{"formula": "F2 K1 Na1(112̄0) surface", "sg": "R3̄m", "case": "8.7 Å thick film", "xc": "GGA-PBEsol", "ionization potential [eV]": 5.81}
{"formula": "Al3 P1 Sb2(100) surface", "sg": "Imm2", "case": "10.5 Å thick film", "xc": "HSE06@PBE", "ionization potential [eV]": 5.46}
{"formula": "Ga1 In1 Se2", "sg": "R3m", "case": "2D slab, thickness of 3 layers", "xc": "PBE+D3(BJ)", "remark": "doubtful", "ionization potential [eV]": 5.63}
{"formula": "S3 Se1 W2", "sg": "Cm", "case": "2D slab, thickness of 3 layers", "xc": "HSE06@PBE", "remark": "doubtful", "ionization potential [eV]": 5.70}
{"formula": "As2 Ga1 In2 Sb1(112̄0) surface", "sg": "P3m1", "case": "4.4 Å thick film", "xc": "revPBE+D3(BJ)", "ionization potential [eV]": 4.93}
{"formula": "In2GaAlAs3P", "sg": "Cm", "case": "(010) surface, 8.2 Å film", "xc": "GGA-PBEsol", "ionization potential [eV]": 5.16}
{"formula": "InAlPSb", "sg": "P3m1", "case": "(11-20) surface, 8.5 Å film", "xc": "HSE06 hybrid DFT", "ionization potential [eV]": 5.53}
{"formula": "tetragonal SiS₂(110) surface", "sg": "I4̄2d", "case": "9.5 Å thick film", "xc": "GGA-PBEsol", "ionization potential [eV]": 6.71}
{"formula": "F6 Pd1 Pt1(112̄0) surface", "sg": "R3̄", "case": "10.5 Å thick film", "xc": "GGA-PBEsol", "ionization potential [eV]": 7.94}
{"formula": "Al2GaNP2", "sg": "P3m1", "case": "(11-20) surface, 3.6 Å film", "xc": "HSE03", "ionization potential [eV]": 6.02}
{"formula": "Bi1 Ge2 Sb1 Te5(010) surface", "sg": "Cm", "case": "6.2 Å thick film", "xc": "GGA-PBE", "ionization potential [eV]": 4.63}
{"formula": "Zr4CAs4", "sg": "I4/mmm", "case": "(100) surface, 4.6 Å film", "xc": "GGA-PBEsol", "ionization potential [eV]": 4.35}